Computed values

1. Al2O3 (amorphous, 7.2 surface OH per nm²), surface Al atom (bonded to 4 O, and to O of the adsorbate; 1.8 Å below the adsorbate-free surface's top heavy atom) beside reacted CF3COOH (split into C2F3O2 (on Al) and H (on O)), areal coverage of 0.90 per square nanometer: HSE06 ΔSCF on r²SCAN+rVV10 geometries (remark: its lab check passed, but had no case like this; one small patch, and a learned potential made the glass; the surface is metastable, as it has a lower form; its calibration, in a metal, may not carry over; other products may be lower) binding energy E_b of the aluminum 2p3/2 level with respect to the vacuum level of the surface without adsorbates (calibrated to one measured line) 79.67 eV